Computed values

Within DFT (r2SCAN), Cu2AuVSe4 in P-42m (temperature: 300) is found to have a lattice thermal conductivity along the most conductive direction at 300 K (BTE, r2SCAN) of 2.46 W/mK, a mean κ_lat at 300 K with no phonon–isotope scattering (r2SCAN phonon BTE) of 2.38 W/mK, a proportion of heat-carrying phonon scattering due to four-phonon interactions in an r2SCAN BTE calculation at 300 K of 19.4 %, a Λ at κ_cum/κL = 0.5 (r2SCAN phonon BTE, 300 K) of 123.1 nm, a κph,a (300 K, r2SCAN BTE) of 2.46 W/mK and a r2SCAN lattice thermal conductivity κL in the b direction at 300 K from the phonon Boltzmann equation of 2.46 W/mK.

Al4Rh2O9 in P6322 was studied in DFT (r2SCAN), where its lattice thermal conductivity along the most conductive direction at 300 K (BTE, r2SCAN) equals 33.40 W/mK.

Within DFT (r2SCAN), Sc2S3 in Immm (temperature: 300) is found to have a lattice thermal conductivity along the most conductive direction at 300 K (BTE, r2SCAN) of 13.62 W/mK, a mean κ_lat at 300 K with no phonon–isotope scattering (r2SCAN phonon BTE) of 10.89 W/mK, a proportion of heat-carrying phonon scattering due to four-phonon interactions in an r2SCAN BTE calculation at 300 K of 7.7 %, a Λ at κ_cum/κL = 0.5 (r2SCAN phonon BTE, 300 K) of 44.6 nm, a κph,a (300 K, r2SCAN BTE) of 13.62 W/mK and a r2SCAN lattice thermal conductivity κL in the b direction at 300 K from the phonon Boltzmann equation of 7.61 W/mK.

ordered BeTe0.8Se0.2 in I-4m2 (temperature: 300) was studied in r²SCAN+rVV10, where its lattice thermal conductivity along the most conductive direction at 300 K (BTE, r2SCAN) equals 48.30 W/mK, its mean κ_lat at 300 K with no phonon–isotope scattering (r2SCAN phonon BTE) equals 59.78 W/mK, its proportion of heat-carrying phonon scattering due to four-phonon interactions in an r2SCAN BTE calculation at 300 K equals 7.0 %, its Λ at κ_cum/κL = 0.5 (r2SCAN phonon BTE, 300 K) equals 129.6 nm, its κph,a (300 K, r2SCAN BTE) equals 48.30 W/mK and its r2SCAN lattice thermal conductivity κL in the b direction at 300 K from the phonon Boltzmann equation equals 48.30 W/mK.

CsSnBi in Pnma (temperature: 300) was studied in DFT (r2SCAN), where its lattice thermal conductivity along the most conductive direction at 300 K (BTE, r2SCAN) equals 0.16 W/mK, its mean κ_lat at 300 K with no phonon–isotope scattering (r2SCAN phonon BTE) equals 0.14 W/mK, its proportion of heat-carrying phonon scattering due to four-phonon interactions in an r2SCAN BTE calculation at 300 K equals 16.0 %, its Λ at κ_cum/κL = 0.5 (r2SCAN phonon BTE, 300 K) equals 11.2 nm, its κph,a (300 K, r2SCAN BTE) equals 0.12 W/mK and its r2SCAN lattice thermal conductivity κL in the b direction at 300 K from the phonon Boltzmann equation equals 0.16 W/mK.

RbNaMgCl4 in Pnma (temperature: 300) was studied in DFT (r2SCAN), where its lattice thermal conductivity along the most conductive direction at 300 K (BTE, r2SCAN) equals 0.70 W/mK, its mean κ_lat at 300 K with no phonon–isotope scattering (r2SCAN phonon BTE) equals 0.58 W/mK, its proportion of heat-carrying phonon scattering due to four-phonon interactions in an r2SCAN BTE calculation at 300 K equals 16.2 %, its Λ at κ_cum/κL = 0.5 (r2SCAN phonon BTE, 300 K) equals 10.0 nm, its κph,a (300 K, r2SCAN BTE) equals 0.49 W/mK and its r2SCAN lattice thermal conductivity κL in the b direction at 300 K from the phonon Boltzmann equation equals 0.52 W/mK.

Within DFT (r2SCAN), wurtzite-derived Zn2PN3 (temperature: 300) is found to have a lattice thermal conductivity along the most conductive direction at 300 K (BTE, r2SCAN) of 34.01 W/mK, a mean κ_lat at 300 K with no phonon–isotope scattering (r2SCAN phonon BTE) of 31.50 W/mK, a proportion of heat-carrying phonon scattering due to four-phonon interactions in an r2SCAN BTE calculation at 300 K of 5.1 %, a Λ at κ_cum/κL = 0.5 (r2SCAN phonon BTE, 300 K) of 331.0 nm, a κph,a (300 K, r2SCAN BTE) of 28.55 W/mK and a r2SCAN lattice thermal conductivity κL in the b direction at 300 K from the phonon Boltzmann equation of 27.67 W/mK.

Within DFT (r2SCAN), Cs2PbGe in R3 is found to have a lattice thermal conductivity along the most conductive direction at 300 K (BTE, r2SCAN) of 0.17 W/mK.

Within r²SCAN+rVV10, LiGa3As2Se2 in P-4m2 (temperature: 300) is found to have a lattice thermal conductivity along the most conductive direction at 300 K (BTE, r2SCAN) of 23.40 W/mK, a mean κ_lat at 300 K with no phonon–isotope scattering (r2SCAN phonon BTE) of 19.04 W/mK, a proportion of heat-carrying phonon scattering due to four-phonon interactions in an r2SCAN BTE calculation at 300 K of 11.6 %, a Λ at κ_cum/κL = 0.5 (r2SCAN phonon BTE, 300 K) of 151.0 nm, a κph,a (300 K, r2SCAN BTE) of 23.40 W/mK and a r2SCAN lattice thermal conductivity κL in the b direction at 300 K from the phonon Boltzmann equation of 23.40 W/mK.

Within r²SCAN+rVV10, Cs4HfSe4 in P-43n (temperature: 300) is found to have a lattice thermal conductivity along the most conductive direction at 300 K (BTE, r2SCAN) of 0.32 W/mK, a mean κ_lat at 300 K with no phonon–isotope scattering (r2SCAN phonon BTE) of 0.32 W/mK, a proportion of heat-carrying phonon scattering due to four-phonon interactions in an r2SCAN BTE calculation at 300 K of 11.0 %, a Λ at κ_cum/κL = 0.5 (r2SCAN phonon BTE, 300 K) of 13.9 nm, a κph,a (300 K, r2SCAN BTE) of 0.32 W/mK and a r2SCAN lattice thermal conductivity κL in the b direction at 300 K from the phonon Boltzmann equation of 0.32 W/mK.

Ba2HgTe3 in Pnma (temperature: 300) was studied in DFT (r2SCAN), where its lattice thermal conductivity along the most conductive direction at 300 K (BTE, r2SCAN) equals 0.74 W/mK, its mean κ_lat at 300 K with no phonon–isotope scattering (r2SCAN phonon BTE) equals 0.58 W/mK, its proportion of heat-carrying phonon scattering due to four-phonon interactions in an r2SCAN BTE calculation at 300 K equals 10.1 %, its Λ at κ_cum/κL = 0.5 (r2SCAN phonon BTE, 300 K) equals 14.7 nm, its κph,a (300 K, r2SCAN BTE) equals 0.54 W/mK and its r2SCAN lattice thermal conductivity κL in the b direction at 300 K from the phonon Boltzmann equation equals 0.74 W/mK.

Cu3In3Se2S4 in P-4m2 (temperature: 300) was studied in DFT (r2SCAN), where its lattice thermal conductivity along the most conductive direction at 300 K (BTE, r2SCAN) equals 7.72 W/mK, its mean κ_lat at 300 K with no phonon–isotope scattering (r2SCAN phonon BTE) equals 7.05 W/mK, its proportion of the scattering of heat-conducting phonons due to four-phonon processes at 300 K with the r²SCAN meta-GGA equals 21 %, its Λ at κ_cum/κL = 0.5 (r2SCAN phonon BTE, 300 K) equals 219.4 nm, its κph,a (300 K, r2SCAN BTE) equals 7.72 W/mK and its r2SCAN lattice thermal conductivity κL in the b direction at 300 K from the phonon Boltzmann equation equals 7.72 W/mK.

Within r²SCAN+rVV10, Cd8SbAsP2I4 in P1 (temperature: 300) is found to have a lattice thermal conductivity along the most conductive direction at 300 K (BTE, r2SCAN) of 0.44 W/mK, a mean κ_lat at 300 K with no phonon–isotope scattering (r2SCAN phonon BTE) of 0.40 W/mK, a proportion of heat-carrying phonon scattering due to four-phonon interactions in an r2SCAN BTE calculation at 300 K of 32.0 %, a Λ at κ_cum/κL = 0.5 (r2SCAN phonon BTE, 300 K) of 12.3 nm, a κph,a (300 K, r2SCAN BTE) of 0.43 W/mK and a r2SCAN lattice thermal conductivity κL in the b direction at 300 K from the phonon Boltzmann equation of 0.34 W/mK.

Within DFT (r2SCAN), La4BiO4I in C2/m (temperature: 300) is found to have a lattice thermal conductivity along the most conductive direction at 300 K (BTE, r2SCAN) of 4.19 W/mK, a mean κ_lat at 300 K with no phonon–isotope scattering (r2SCAN phonon BTE) of 2.97 W/mK, a proportion of heat-carrying phonon scattering due to four-phonon interactions in an r2SCAN BTE calculation at 300 K of 15.0 %, a Λ at κ_cum/κL = 0.5 (r2SCAN phonon BTE, 300 K) of 10.7 nm, a κph,a (300 K, r2SCAN BTE) of 1.80 W/mK and a r2SCAN lattice thermal conductivity κL in the b direction at 300 K from the phonon Boltzmann equation of 4.19 W/mK.

KHg2AlTe4 in P3121 (temperature: 300) was studied in DFT (r2SCAN), where its lattice thermal conductivity along the most conductive direction at 300 K (BTE, r2SCAN) equals 0.32 W/mK, its mean κ_lat at 300 K with no phonon–isotope scattering (r2SCAN phonon BTE) equals 0.27 W/mK, its proportion of heat-carrying phonon scattering due to four-phonon interactions in an r2SCAN BTE calculation at 300 K equals 18.0 %, its Λ at κ_cum/κL = 0.5 (r2SCAN phonon BTE, 300 K) equals 14.9 nm, its κph,a (300 K, r2SCAN BTE) equals 0.32 W/mK and its r2SCAN lattice thermal conductivity κL in the b direction at 300 K from the phonon Boltzmann equation equals 0.32 W/mK.

Within DFT (r2SCAN), GaAsO4 in Cmmm (temperature: 300, grain: 20) is found to have a lattice thermal conductivity along the most conductive direction at 300 K (BTE, r2SCAN) of 40.92 W/mK, a mean κ_lat at 300 K with no phonon–isotope scattering (r2SCAN phonon BTE) of 30.41 W/mK, a proportion of heat-carrying phonon scattering due to four-phonon interactions in an r2SCAN BTE calculation at 300 K of 9.0 %, a Λ at κ_cum/κL = 0.5 (r2SCAN phonon BTE, 300 K) of 48.3 nm, a κph,a (300 K, r2SCAN BTE) of 36.87 W/mK and a r2SCAN lattice thermal conductivity κL in the b direction at 300 K from the phonon Boltzmann equation of 12.53 W/mK.